tetragonal (P42/nmc) HfO2 doped with 6.25 at.% Ce (cation basis), ε_xx = ε_yy = -2% referred to the polar phase's (001) plane, this phase's own lowest-energy orientation, one SQS realization, Hf30Ce2O64
functional: r²SCAN+rVV10
remark: not checked against measurements
pseudocubic short-axis length: 4.945 Å
intermediate pseudocubic lattice parameter: 5.147 Å
largest pseudocubic lattice parameter: 5.212 Å

polar orthorhombic (Pca21) ZrO2 with Ba on 3.12% of the cation sites and compensating vacancies on 1.56% of the O sites, clamped to the polar phase's (111) plane at -3% biaxial strain, in its own lowest orientation, one quasi-random Zr31BaO63 cell
functional: GGA-PBEsol
remark: not checked against measurements
pseudocubic short-axis length: 5.002 Å
intermediate pseudocubic lattice parameter: 5.044 Å
largest pseudocubic lattice parameter: 5.208 Å

antipolar orthorhombic (Pbca) ZrO2 with Mg on 3.12% of the cation sites and compensating vacancies on 1.56% of the O sites, clamped to the polar phase's (001) plane at 0% biaxial strain, in its own lowest orientation, one quasi-random Zr31MgO63 cell
functional: r²SCAN+rVV10
remark: not checked against measurements
pseudocubic short-axis length: 5.039 Å
intermediate pseudocubic lattice parameter: 5.059 Å
largest pseudocubic lattice parameter: 5.261 Å

polar orthorhombic (Pca21) HfO2 with Ca on 3.12% of the cation sites and compensating vacancies on 1.56% of the O sites, clamped to the polar phase's (001) plane at -2% biaxial strain, in its own lowest orientation, one quasi-random Hf31CaO63 cell
functional: r²SCAN+rVV10
remark: not checked against measurements
pseudocubic short-axis length: 4.921 Å
intermediate pseudocubic lattice parameter: 5.131 Å
largest pseudocubic lattice parameter: 5.257 Å